Calculated properties

Formula & System & Functional & Remark & Result \\
\hline
amorphous HfO$_{2}$ slab with an areal density of 6.7 OH per nm² & etch step *Hf + *OH + HF(g) + HF(g) → *Hf-F + HF(g) + H2O(g) (HF turning OH into H2O, with a second HF as the proton's relay), 1.19 nm² cell & RPBE//r²SCAN+rVV10 & not checked against measurements; a better way to the gas may need less; one patch of a glass that a learned potential made & desorption energy (E$_{des}$) of both product molecules 0.83 eV \\
hydroxylated β-Ga$_{2}$O$_{3}$(010) with 5.8 terminal and 5.8 bridging OH per nm² & etch step *Ga + *OH + HF(g) + NH3(g) → *Ga-F + H2O(g) + NH3(g) (HF turning OH into H2O, with NH3 as the proton's relay), 1.37 nm² cell & rev-vdW-DF2//r²SCAN+rVV10 & not checked against measurements; a better way to the gas may need less & combined desorption energy of the two volatile products 2.05 eV \\
low-cristobalite SiO$_{2}$(101) carrying 4.9 single silanol (≡Si–OH) sites per nm² & etch step (*NH)SiF2(CH3) + HF(g) + NH3(g) → *NH2 + NH3(g) + SiF3(CH3)(g) (HF breaking the last Si-N back bond, with NH3 as the proton's relay), 1.63 nm² cell & r²SCAN+rVV10 & not checked against measurements; a better way to the gas may need less & combined desorption energy of the two volatile products 0.87 eV \\
Ge(111) surface with each topmost Ge atom bonded to one H atom & etch step (*Ge)GeF3 + HF(g) + H2O(g) → *GeH + GeF4(g) + H2O(g) (HF breaking the last Ge-Ge back bond, with H2O as the proton's relay; once the site has reacted with 2 HF), 1.25 nm² cell & r²SCAN+rVV10 & not checked against measurements; a better way to the gas may need less; may include the relief of strain in an etched pit; other bonds change too; the product probably lies well above its usual form & combined desorption energy of the two volatile products 1.07 eV \\